Simulation summary

r2SCAN+rVV10 run on isolated Au adatom at the A-type step (square microfacet) of Ti(0001) (remark: this method missed its lab check on metal adatoms) finished: adsorption energy at the step's foot, from the free atom (negative if bound) = -5.138 eV
r2SCAN+rVV10 run on a single Ni adatom at a close-packed step of Pt(100) (remark: this method missed its lab check on metal adatoms; the program warned about an electronic state) finished: adsorption energy at the step's foot, from the free atom (negative if bound) = -4.971 eV
r2SCAN+rVV10 run on single Ru adatom at a close-packed step on the V(110) surface (remark: this method missed its lab check on metal adatoms) finished: adsorption energy at the step's foot, from the free atom (negative if bound) = -7.100 eV
r2SCAN+rVV10 run on isolated Al(ads) at step B (triangular microfacet) of Os(0001) (remark: this method missed its lab check on metal adatoms) finished: adsorption energy at the step's foot, from the free atom (negative if bound) = -5.184 eV